DFT results

Ce1 O2 (space group Fm3̄m), fluorite-type structure, in tension along [111], other stresses relaxed by RPBE (remark: the same calculation in r2SCAN missed its lab check) -> ideal tensile strength (first peak of the true stress) 6.84 GPa
As1 In1 (space group F4̄3m), in tension along [111], other stresses relaxed by PBEsol (remark: the same calculation in r2SCAN missed its lab check) -> ideal tensile strength (first peak of the true stress) 10.3 GPa
B1 N1 (space group F4̄3m), in tension along [110], other stresses relaxed by RPBE (remark: the same calculation in r2SCAN missed its lab check; in r2SCAN an instability sets in before the peak) -> ideal tensile strength (first peak of the true stress) 80.1 GPa
Si (space group Fd3̄m), ordered B-for-Si substitution (1 per 32 Si sites), neutral Si31B cell of symmetry I-43m, in tension along [111], other stresses relaxed by RPBE (remark: not checked against measurements; earlier instabilities weren't tested; the crystal gives way abruptly) -> ideal tensile strength (first peak of the true stress) 18.9 GPa, engineering tensile strain at the peak stress 16.9 %
Cu (space group Fm3̄m), in tension along [110], other stresses relaxed by r2SCAN (remark: this method missed its lab check) -> ideal tensile strength (first peak of the true stress) 5.41 GPa, ratio of the ideal strength to the Young's modulus 0.034
Rh (space group Fm3̄m), in tension along [111], other stresses relaxed by PBEsol (remark: the same calculation in r2SCAN missed its lab check; in r2SCAN an instability sets in before the peak) -> ideal tensile strength (first peak of the true stress) 43.0 GPa
As1 Ga1 (space group F4̄3m), under a constant hydrostatic pressure of 8 GPa, in tension along [111], other stresses relaxed, stress and strain counted from the hydrostatic state by r2SCAN (remark: not checked against measurements) -> ideal tensile strength (first peak of the true stress) 22.6 GPa, engineering tensile strain at the peak stress 21.4 %
In1 Sb1 (space group F4̄3m), in tension along [100], other stresses relaxed by PBEsol (remark: the same calculation in r2SCAN missed its lab check) -> ideal tensile strength (first peak of the true stress) 9.01 GPa
perfect crystal of bcc Mo, pulled normal to (310) at 0 K with the lateral lattice held and no shear, in its smallest cell, which allows no slip by PBEsol (remark: not checked against measurements) -> ideal tensile strength (the highest normal stress) 42.6 GPa
Zr substituting for Al at the Σ9 (221)[1-10] symmetric tilt grain boundary in CsCl-type NiAl, one Zr atom per 0.25 nm² of boundary, pulled along its normal at 0 K with the lateral lattice held, 56-site bicrystal 4.0 Å across at its narrowest with boundaries 14 Å apart by PBEsol (remark: not checked against measurements; a lower structure of the boundary may exist; usually a few % past an instability) -> ideal tensile strength (the highest normal stress) 22.0 GPa
Co1 Si2 (space group Fm3̄m), fluorite-type structure, under a constant hydrostatic pressure of 8 GPa, in tension along [111], other stresses relaxed, stress and strain counted from the hydrostatic state by RPBE (remark: not checked against measurements; in r2SCAN an instability sets in before the peak) -> ideal tensile strength (first peak of the true stress) 35.8 GPa, engineering tensile strain at the peak stress 30 %
AlN (space group P63mc), ordered alloy with B on 1 of 4 Al sites, wurtzite structure, neutral Al3BN4 cell of symmetry P3m1, B fills whole (0001) planes, in tension along [0001], other stresses relaxed by PBEsol (remark: not checked against measurements; earlier instabilities weren't tested) -> ideal tensile strength (first peak of the true stress) 49.9 GPa, engineering tensile strain at the peak stress 16 %, change in the ideal tensile strength from the pure host's 21.5 %